According to r²SCAN, Ti3AlN (C2/m, No. 12) has a nearest-neighbour Ti–N distance of 2.05 angstrom and a minimum Al–Al interatomic distance of 2.68 angstrom.
At the r²SCAN level, PdCu2Zn3 (P4/mmm, No. 123) shows a nearest-neighbour Cu–Zn distance of 2.53 angstrom and a nearest-neighbour Pd–Zn distance of 2.62 angstrom.
According to r²SCAN, Tm5Ir4Si10 (P4/mbm, No. 127) has a minimum Si–Si interatomic distance of 2.35 angstrom, a nearest-neighbour Ir–Si distance of 2.37 angstrom and a nearest-neighbour Tm–Si distance of 2.84 angstrom.
At the r²SCAN level, Lu2HgO4 (C2/m) shows a nearest-neighbour Hg–O distance of 1.99 angstrom and a nearest-neighbour Lu–O distance of 2.16 angstrom.
At the r2SCAN+U+rVV10 level, ZnMnCl6 (P-31m, No. 162) shows a nearest-neighbour Mn–Cl distance of 2.30 angstrom and a nearest-neighbour Zn–Cl distance of 2.44 angstrom.
According to r²SCAN, YMg4Ga2 (Cmmm, No. 65) has a minimum Ga–Ga interatomic distance of 2.40 angstrom, a nearest-neighbour Mg–Ga distance of 2.74 angstrom and a nearest-neighbour Y–Ga distance of 3.26 angstrom.
According to r²SCAN, Y3Mg2RhIr2Sn (Amm2) has a nearest-neighbour Rh–Sn distance of 2.67 angstrom, a nearest-neighbour Mg–Rh distance of 2.72 angstrom, a nearest-neighbour Mg–Ir distance of 2.81 angstrom, a nearest-neighbour Y–Ir distance of 2.97 angstrom and a nearest-neighbour Y–Rh distance of 2.98 angstrom.
At the r²SCAN level, MnAl2Se3S (P1, No. 1) shows a nearest-neighbour Al–S distance of 2.27 angstrom, a nearest-neighbour Al–Se distance of 2.39 angstrom and a nearest-neighbour Mn–S distance of 2.43 angstrom.
At the r²SCAN level, Ba3Ca2Ag4 (C2/m, No. 12) shows a minimum Ag–Ag interatomic distance of 2.90 angstrom, a nearest-neighbour Ca–Ag distance of 3.08 angstrom and a nearest-neighbour Ba–Ag distance of 3.47 angstrom.
According to r²SCAN, La3PtGa3 (C2/m) has a nearest-neighbour Pt–Ga distance of 2.58 angstrom, a minimum Ga–Ga interatomic distance of 2.59 angstrom, a nearest-neighbour La–Pt distance of 3.16 angstrom and a nearest-neighbour La–Ga distance of 3.18 angstrom.
According to r2SCAN+U+rVV10, KNa2TiCl6 (P1, No. 1) has a nearest-neighbour Ti–Cl distance of 2.43 angstrom, a nearest-neighbour Na–Cl distance of 2.69 angstrom and a nearest-neighbour K–Cl distance of 2.96 angstrom.
At the r²SCAN level, Ce3Cd2As6 (P-1, No. 2) shows a nearest-neighbour Cd–As distance of 2.63 angstrom, a minimum As–As interatomic distance of 2.66 angstrom and a nearest-neighbour Ce–As distance of 3.05 angstrom.